DFT results

SCAN+rVV10 gives a neutral Bi vacancy defect (Vac_Bi) in tetragonal As2Ba5Bi (No. 140) (periodic cell with 32 atoms) (remark: doubtful: the average over energy may be far from the value at the Fermi level itself, and can even change the other way) a density of states within about 0.4 eV of the Fermi level of 0.556 states/eV per atom.
HSE06 gives Sn at the Ni position (Sn_Ni) in orthorhombic MgNi2O4 (No. 63) (sublattice concentration 1/12) a density of states within about 0.4 eV of the Fermi level of 0.033 states/eV per atom, a spin polarisation near the Fermi level of 99.99 %, a net spin moment of the cell of 12 μB and a largest spin moment on one atom of 1.587 μB.